| Compound | Symmetry | Method | Unscreened plasma frequency [eV] | √⟨v_F²⟩ [×10⁵ m/s] | ρ·λ [×10⁻¹⁶ Ω m²] | ωp,min [eV] | Largest principal plasma frequency [eV] | ρλ product along the best axis [×10⁻¹⁶ Ω m²] |
|---|---|---|---|---|---|---|---|---|
| Sr2LaSb2 | P-3m1 | r2SCAN+rVV10 | 1.80 | 3.25 | 51.7 | 1.54 | 1.91 | 46.7 |